First-principles data

PBEsol ΔSCF on r2SCAN+rVV10 geometries run on bare (110) face of NiAl, C atom (bonded to 2 H and 2 C) of intact adsorbed EtCOOH, surface coverage 1.08 nm⁻² (remark: not checked against measurements; the hole is probably overscreened in this small cell; a charge-transfer final state, so the main line may lie higher) finished: core-level C 1s binding-energy shift (relative to C bonded to 2 H and 2 C in gaseous EtCOOH, after adding the adsorbate-free surface's work function) = -0.31 eV
DFT-r2SCAN run on Cu [Fm-3m], Se on Cu's site at the extrinsic stacking fault on (111) finished: Bader charge on Se at the site closest to the fault plane = -0.54 e, shortest interatomic distance from Se at the site adjacent to the fault plane (closest site) = 2.584 Å, Bader charge of Se far from the fault = -0.54 e, nearest-neighbor distance of Se far from the fault = 2.585 Å, relaxation volume far from the fault = 7.8 Å³
DFT (LDA) run on a 5-layer stack of BN in Ab Bc Ab Bc Ca stacking, sites lettered from the bottom, anions in capitals (remark: not checked against measurements) finished: interlayer spacing between layers 1 and 2 from the bottom (nearest atomic planes) = 3.227 Å, interlayer spacing between layers 2 and 3 from the bottom (nearest atomic planes) = 3.228 Å, interlayer spacing between layers 3 and 4 from the bottom (nearest atomic planes) = 3.229 Å, interlayer spacing between layers 4 and 5 from the bottom (nearest atomic planes) = 3.228 Å
optB88-vdW//rev-vdW-DF2 run on reaction AlBr2I(a) → AlBr2(a) + I(a) on Al-terminated γ-TiAl(110) (remark: this method puts whole depositions too far uphill) finished: reaction energy at infinite separation of the adsorbed species = -0.02 eV
LAK on r2SCAN geometries run on amorphous In-Ga-Zn oxide (In:Ga:Zn = 2:1:1), O atom (bonded to 3 In; 3.89 Å from the defect) at an O vacancy holding one H (charge -1; as H on metal; the missing O was bonded to 1 Ga and 2 Zn; nearest metals Zn at 1.6 Å, Ga at 1.6 Å, Zn at 2.2 Å, Zn at 2.6 Å and In at 3.3 Å) (remark: such values missed their lab check; a learned potential made the glass; the structure isn't a minimum in HSE06; it may ionize in a larger cell; metals trap two of the electrons, and in HSE06 such forms are almost never as stable as charge +1) finished: ¹⁷O quadrupole coupling constant (C_Q) = 5.00 MHz
DD-PBE0 on HSE06 geometries run on β-Si3N4, gold at an interstitial site, charge -2, spin 1/2, about Cs symmetry, nucleus: Si with 4 N at 1.78 to 1.89 Å and 1 Si at 2.47 Å, with the most spin, mean of 2 alike (remark: this charge is never the stable one; the isotropic part lacks core polarization) finished: ²⁹Si isotropic hyperfine coupling constant = -207 MHz, ²⁹Si dipolar hyperfine coupling T (A∥ = a_iso + 2T) = -23.6 MHz
DFT (LDA) run on double-layer α-In2Se3 with an AcBbA lower layer (4-fold side up) and a BcCaB upper layer (4-fold side down), biaxial strain of -1%, stacking sequence read from the bottom up, capital letters denote anions (remark: not checked against measurements; a layer's own planes slip at some shifts, so it may keep its form only by symmetry) finished: calculated band gap Eg = 0.48 eV
r2SCAN+rVV10 run on bare W(110), reaction OMe* + H* → MeOH (ligand's removal by adsorbed hydrogen; following MeOH → OMe* + H*), 1.13 nm² cell (remark: not checked against measurements) finished: reaction energy ΔEr to the isolated products = 2.69 eV, E_rxn, adsorbed final state, no desorption = 1.76 eV, product desorption energy = 0.93 eV
DFT-r2SCAN run on N_O in low-density a-InGaZnO4 (4.75 g/cm³), charge -1, as a nitride ion, with N bonded to Ga at 1.87 Å, Ga at 1.90 Å, Zn at 2.13 Å, In at 2.20 Å (remark: a learned potential made the glass) finished: harmonic frequency of the defect's highest localized mode with the host clamped = 730 cm^-1, Bader charge q_Bader of that N = -1.60 e
harmonic transition-state theory on optB88-vdW//rev-vdW-DF2 run on reaction AlCpI* → AlI* + (Cp)* on Al/Co-terminated CoAl(110) (remark: the same calculation in rev-vdW-DF2 missed its lab check on barriers; the program warned about an electronic state) finished: log10 of the forward rate constant in s⁻¹ at 200 °C = 7.7, log10 of the forward rate constant in s⁻¹ at 300 °C = 8.7, log10 of the forward rate constant in s⁻¹ at 400 °C = 9.4, base-10 logarithm of the per-site reverse rate constant in s⁻¹ at 300 °C and unit coverages = 9.8
RPBE//rev-vdW-DF2 run on Rh(CH2CHCH2)(CO)(ads) → Rh(CH2CHCH2)(ads) + CO(ads) on RhSi(011) with Si termination, MnP structure type, axes b < a < c (remark: this method puts whole depositions too far uphill) finished: reaction energy at infinite separation of the adsorbed species = 0.36 eV
ωB97M-V/SMD//B3LYP-D4 run on attack of HF(aq) that breaks the Si–N bond of Si(NHSiH3)(NH2)2-NH2 (a cluster representing silicon nitride), 3 additional explicit water molecules, 1 M etchant, associative mechanism (remark: this method missed its lab check) finished: ΔE_elec of the reactant complex vs. separated reactants = -57.0 kJ/mol, electronic energy of the Si–F bond-forming first transition state with respect to the separated reactants = -58.8 kJ/mol, electronic energy of the adduct intermediate relative to the separated reactants = -120.3 kJ/mol, ΔE_elec of the Si–N bond-breaking transition state TS2 vs. separated reactants = -85.7 kJ/mol, relative electronic energy of the product complex (separated reactants set to zero) = -167.1 kJ/mol
B3LYP-D4/C-PCM run on intermediate in the aqueous oxidation of the Si-Si bond of SiH(SiH3)(OH)-SiH3 (a cluster model of silicon) by HO2⁻, 3 further explicit waters, etchant at 1 mol/L, multistep oxidation; at this point: adduct finished: Si–Si distance to the leaving group = 2.369 Å
DFT-PBEsol run on isolated Mo adatom on 2 ML of pseudomorphic Nb on Ta(110) (remark: the same calculation in r2SCAN+rVV10 missed its lab check on metal adatoms; the added element's arrangement is assumed) finished: energy change on adsorbing an isolated atom on the surface (negative if bound) = -5.376 eV
PBEsol ΔSCF on r2SCAN+rVV10 geometries run on clean (001) face of HfO2 in the monoclinic phase, Cl atom (bonded to Hf of the surface; accepting an H bond from O) of reacted HCl (split into Cl (on Hf) and H (on O)), surface coverage 0.95 nm⁻² (remark: not checked against measurements; the surface is metastable, as it has a lower form; other products may be lower) finished: Cl 2p3/2 XPS chemical shift referenced to the Cl atom bonded to H in the free HCl molecule = -2.93 eV
rev-vdW-DF2 run on cyclo[CH(SiI2)CHCHCHCH] ring adsorbed on the Si-terminated TiSi2(111) surface (C54 structure) finished: d_min(Si–Ti), adsorbate Si to surface Ti = 2.60 Å, minimum Si(ads)-Si(surf) bond distance = 2.93 Å, d_min(I–Si), adsorbate I to surface Si = 3.05 Å, I–Si bond length in the adsorbate = 2.64 Å, Si–C bond length in the adsorbate = 1.98 Å, max. C-C bond length (adsorbate) = 1.49 Å